First-principles data

| Formula | Symmetry | Theory | Bulk modulus K [GPa] |
|---|---|---|---|
| Fe3Rh | P4/nmm | DFT (r2SCAN) | 190 |
| β-lutetium disilicate | - | DFT (r2SCAN) | 160 |
| HfFe₆Ge₆ | Immm | DFT (r2SCAN) | 142 |
| V₅B₆ | I4₁/amd | DFT (r2SCAN) | 292 |
| TlAl7Cr8Sb8O48 | Cmm2 | DFT (r2SCAN) | 229 |
| CuZn₂Al | Pmm2 | DFT (r2SCAN) | 111 |
| Ti₂SnO₆ | I4₁/amd | r2SCAN+rVV10 | 193 |
| Mg₂CdS₃ | Cmc2₁ | DFT (r2SCAN) | 60 |
| Ca2Zn2ThSi3O12 | I41/acd | DFT (r2SCAN) | 156 |
| Mo₂Os₂N | P6₃/mmc | DFT (r2SCAN) | 371 |
| CuSn₂S₄ | P4₃32 | r2SCAN+rVV10 | 74 |
| Ta₂Ru₄SnGe | P4/mmm | DFT (r2SCAN) | 252 |
| Pb₈Cr₇OsO₃₂ | P1 | DFT (r2SCAN) | 42 |
| NaTcO₃ | P2₁/m | DFT (r2SCAN) | 112 |
| beryllium silicon nitride | P2₁2₁2₁ | DFT (r2SCAN) | 224 |
| Mg₁₀Sb₂Te₇ | C2 | r2SCAN+rVV10 | 38 |